LaY2P3 (Immm)
functional: r2SCAN
400–700 nm absorption cross section per volume of a sphere in water in the small-particle limit: 11 μm²/μm³
700–1350 nm absorption cross section per volume of a sphere in water in the small-particle limit: 4.2 μm²/μm³

La2Rh4Sn3Sb (P-4m2)
functional: r2SCAN
average Bader volume of La: 22.6 Å^3
average Bader volume of Rh: 22.1 Å^3
average Bader volume of Sn: 20.9 Å^3
average Bader volume of Sb: 22.2 Å^3